Calculated properties

Task: estimate the r²SCAN+rVV10 result for C18H12N6NiS4 (P-1, #2).
Answer: elastic constant (C11) 25.6 GPa, elastic constant (C12) 14.6 GPa, elastic constant (C13) 12.4 GPa, elastic constant (C22) 23.3 GPa, elastic constant (C23) 13.8 GPa and elastic constant (C33) 20.3 GPa

Q: What does r²SCAN+U give for AlWO4 (P2_1/c, #14)?
A: The elastic constant (C46) is -26.8 GPa.